DFT results

Q: What does PBE0-D3(BJ) give for the gas-phase reaction Ta(CH2SiMe3)Cl4 → TaCl4 + CH2SiMe3?
A: The R(Ta-C_LG) in the reactant, LG = leaving group is 2.088 angstrom, the total WMBO to the leaving ligand is 0.99, the relaxed bond force constant k_relaxed for the bond that dissociates is 222 N/m, the sum of Bader atomic charges over the leaving ligand in the reactant is -0.30 e and the electronic bond dissociation energy without fragment relaxation is 378 kJ/mol.

Task: estimate the PBE0-D3(BJ) result for the gas-phase reaction Ta(nPr)Cl4 → TaCl4 + nPr.
Answer: R(Ta-C_LG) in the reactant, LG = leaving group 2.135 angstrom, total WMBO to the leaving ligand 0.91, relaxed bond force constant k_relaxed for the bond that dissociates 201 N/m, sum of Bader atomic charges over the leaving ligand in the reactant -0.31 e and electronic bond dissociation energy without fragment relaxation 321 kJ/mol

Q: What does PBE0-D3(BJ) give for the gas-phase reaction Ta(iPr)F4 → TaF4 + iPr?
A: The R(Ta-C_LG) in the reactant, LG = leaving group is 2.131 angstrom, the total WMBO to the leaving ligand is 0.90, the relaxed bond force constant k_relaxed for the bond that dissociates is 218 N/m, the sum of Bader atomic charges over the leaving ligand in the reactant is -0.30 e and the electronic bond dissociation energy without fragment relaxation is 332 kJ/mol.